Computed values

With r²SCAN+U, we obtain for TlBe2NpCl8 (R-3) a mean Bader basin volume (Tl) of 33.1 Å³, a mean Bader basin volume (Be) of 1.8 Å³, a mean Bader basin volume (Np) of 21.3 Å³ and a mean Bader basin volume (Cl) of 31.0 Å³.
With r²SCAN, we obtain for olivine cadmium orthogermanate a nearest neighbours (Ge–O) of 1.74 Å and a nearest neighbours (Cd–O) of 2.25 Å.
Calculations on MnSn2(BO3)2 (C2/m) with r²SCAN+U+rVV10 yield a volume of 13.2 Å³ per atom.
Calculations on Bi2Pd3Sb2 (C2/m) with r²SCAN yield an interband ε2 (0.5 eV) of 99, an interband ε2 (0.75 eV) of 64, an interband ε2 (1 eV) of 49, an interband ε2 (1.25 eV) of 37, an interband ε2 (1.5 eV) of 33 and an interband ε2 (2 eV) of 22.
With r²SCAN, we obtain for barium iridium trioxide (P63/mmc) an absorption of a small sphere in water (400 to 700 nm) of 1.5 μm²/μm³ and an absorption of a small sphere in water (700 to 1350 nm) of 14 μm²/μm³.
Calculations on CaF9K3Mg2 (P-3m1) with r²SCAN yield an energy above hull of 14 meV/atom, a cohesive energy of 4.68 eV/atom and a density of 2.99 g/cm³.
Calculations on C10H16O5 (P21) with r²SCAN+rVV10 shifted to the HSE06 gap yield an onset of direct absorption at 1 per μm of 5.88 eV, a computed onset above band gap of 0.01 eV, an onset of direct absorption at 10 per μm of 5.89 eV, a direct absorption at 589 nm of 0.00 per μm and an efficiency of an ideal solar cell 0.5 μm thick by direct absorption of 0.0 %.
Calculations on AuLa2 (C2/m) with r²SCAN yield an electrons per atom (filled shells, La 5d) of 2.3, a band centre from the Fermi level (filled shells, La 5d) of -1.31 eV, an electrons per atom (filled shells, La 4f) of 0.1, a band centre from the Fermi level (filled shells, La 4f) of -1.41 eV, an electrons per atom (filled shells, Au 5d) of 9.5 and a band centre from the Fermi level (filled shells, Au 5d) of -4.97 eV.
With r²SCAN+U, we obtain for Ac2FeInO6 (C2/m) a mean spins with what they induce (Fe) of 5 μB.
Calculations on AuBaPd (P-6m2) with r²SCAN yield an electrons per atom (filled shells, Ba 5p) of 6.0, a band centre from the Fermi level (filled shells, Ba 5p) of -13.57 eV, an electrons per atom (filled shells, Pd 4d) of 9.6, a band centre from the Fermi level (filled shells, Pd 4d) of -2.18 eV, an electrons per atom (filled shells, Au 5d) of 9.8 and a band centre from the Fermi level (filled shells, Au 5d) of -4.38 eV.
Calculations on AgGa4Sn (C2/m) with r²SCAN yield a computed band gap of 0.00 eV.
With r²SCAN, we obtain for CuGeNi14 (Amm2) a plasma frequency of 4.24 eV, a rms Fermi velocity of 2.67 ×10⁵ m/s, a resistivity times mean free path of 9.82 ×10⁻¹⁶ Ω m², a lowest plasma frequency of 4.10 eV, a highest plasma frequency of 4.43 eV and a resistivity times mean free path along best axis of 7.97 ×10⁻¹⁶ Ω m².
With HSE06, we obtain for F3FeRb (Cmmm) a computed band gap of 4.11 eV.
With r²SCAN, we obtain for IrPd5Sc6 (Cmmm) a plasma frequency of 5.53 eV, a rms Fermi velocity of 6.03 ×10⁵ m/s, a resistivity times mean free path of 9.94 ×10⁻¹⁶ Ω m², a lowest plasma frequency of 5.37 eV, a highest plasma frequency of 5.66 eV and a resistivity times mean free path along best axis of 9.29 ×10⁻¹⁶ Ω m².
With r²SCAN, we obtain for AgMg4Sc (P4/mmm) a nearest neighbours (Mg–Ag) of 2.85 Å, a nearest neighbours (Mg–Mg) of 3.10 Å and a nearest neighbours (Sc–Mg) of 3.17 Å.
Calculations on CaSn3Sr (Cmcm) with r²SCAN yield a nearest neighbours (Sn–Sn) of 2.84 Å, a nearest neighbours (Ca–Sn) of 3.24 Å and a nearest neighbours (Sr–Sn) of 3.59 Å.